Simulation summary

Crystal & Functional & Remark & Result \\
\hline
a single Au adatom on Al(111) & GGA-PBEsol & the same calculation in r2SCAN+rVV10 missed its lab check on barriers & adatom migration barrier for hopping in the most favorable direction 0.101 eV; activation barrier for atomic exchange between the adatom and the surface layer 0.549 eV \\
Ta/Mo(110) (single adatom) & r2SCAN+rVV10 & this method missed its lab check on barriers & adatom migration barrier for hopping in the most favorable direction 0.539 eV \\
a single Co adatom on one layer of pseudomorphic Zn on Cu(111) & RPBE & not checked against measurements; the added element's arrangement is assumed & adatom migration barrier for hopping in the most favorable direction 0.037 eV \\
a single Ir adatom on Co(0001) & RPBE & the same calculation in r2SCAN+rVV10 missed its lab check on barriers & adatom migration barrier for hopping in the most favorable direction 0.149 eV \\
lone Mo adatom on the Ni-alloyed W(110) surface, with Ni in 25% of top-layer sites & GGA-PBEsol & not checked against measurements; the added element's arrangement is assumed & adatom migration barrier for hopping in the most favorable direction 1.270 eV; activation barrier for atomic exchange between the adatom and the surface layer 1.424 eV \\
a single Ru adatom on Ta(110) with Mo in a quarter of its top layer & r2SCAN+rVV10 & not checked against measurements; the added element's arrangement is assumed & adatom migration barrier for hopping in the most favorable direction 0.825 eV \\
a single Co adatom on Ru(0001) with Al in a quarter of its top layer & GGA-PBEsol & not checked against measurements; the added element's arrangement is assumed & adatom migration barrier for hopping in the most favorable direction 0.646 eV \\
a single H adatom on bare TiN(100) & rev-vdW-DF2 & the same calculation in r2SCAN+rVV10 missed its lab check on barriers & adatom migration barrier for hopping in the most favorable direction 0.487 eV \\
single Co adatom on clean Si(100)-p(2×2) with buckled dimers & GGA-PBEsol & the same calculation in r2SCAN+rVV10 missed its lab check on barriers; the adatom is metastable, as it's lower once it enters or rearranges the surface; it may sink or react before it hops; it lies within the top layers, so is no ordinary adatom; assumes that the spin changes freely along the path & adatom migration barrier for hopping in the most favorable direction 1.215 eV \\
a single Fe adatom on graphene & r2SCAN+rVV10 & this method missed its lab check on barriers; functionals disagree on its spin & adatom migration barrier for hopping in the most favorable direction 0.077 eV \\
a single Cu adatom on Ir(111) with a quarter monolayer of Cl & r2SCAN+rVV10 & not checked against measurements; the adatom is metastable, as it's lower once it enters or rearranges the surface; it may sink or react before it hops; it has partly or wholly broken a bond of the surface; the slab's magnetism may be an artefact; the added element's arrangement is assumed & adatom migration barrier for hopping in the most favorable direction 0.518 eV \\
a single Cu adatom on monolayer MoS2 & r2SCAN+rVV10 & this method missed its lab check on barriers & adatom migration barrier for hopping in the most favorable direction 0.324 eV \\
a single Mo adatom on Rh(111) with a quarter monolayer of C & GGA-PBEsol & not checked against measurements; the search for paths was incomplete; the added element's arrangement is assumed & adatom migration barrier for hopping in the most favorable direction 1.528 eV \\
Bi/Ni(111) (single adatom) & RPBE & the same calculation in r2SCAN+rVV10 missed its lab check on barriers & adatom migration barrier for hopping in the most favorable direction 0.060 eV \\
single Mo atom adsorbed on clean TiC(100) & rev-vdW-DF2 & the same calculation in r2SCAN+rVV10 missed its lab check on barriers & adatom migration barrier for hopping in the most favorable direction 0.997 eV \\
a single O adatom on bare β-Si3N4(0001) & GGA-PBEsol & the same calculation in r2SCAN+rVV10 missed its lab check on barriers; the surface is metastable, as it has a lower form & adatom migration barrier for hopping in the most favorable direction 1.426 eV \\